Calculated properties

compound & symmetry & system & theory & remark & result \\
\hline
BiPd$_9$Hf$_2$ & P4/mmm & neutral Pd vacancy (VPd) (site 4 of 4), 24-site supercell, all Δμ = 0 relative to the elemental phases & DFT (PBEsol) & - & defect formation energy 1.63 eV \\
USiS & P4/nmm & (100) surface, 7.4 Å film & SevenNet-0 (machine-learned potential) & - & surface energy 1.10 J/m² \\
Zn$_8$S$_2$TeSe$_5$ & Pm & - & hybrid DFT (HSE06) & - & median energy of the optical transitions 6.574 eV \\
AgAu$_2$RhSc$_4$(10$\bar{1}$0) slab & R$\bar{3}$m & 6.8 Å thick film & N12 & doubtful: it includes the strain energy of another functional's geometry & surface energy 1.43 J/m² \\
TaMoN & P4/nmm & Mg substituting for Mo, 1 in 8 & TASK & - & density of states within about 0.4 eV of the Fermi level 0.298 states/eV per atom \\
ordered W$_{0.6}$Mo$_{0.4}$S$_2$ & Cm & 2D sheet, 1 monolayer & r2SCAN+D3(BJ) & - & energy of formation -0.95 eV per atom \\
Zn$_7$Ni$_5$Zr & C2 & - & DFT (r2SCAN) & - & density of states within about 0.4 eV of the Fermi level 0.540 states/eV per atom \\
SnCu$_3$ & P6$_3$/mmc & substitutional W impurity at the Sn site (WSn), with 25% tungsten & r2SCAN+SOC & - & density of states within about 0.4 eV of the Fermi level 0.394 states/eV per atom \\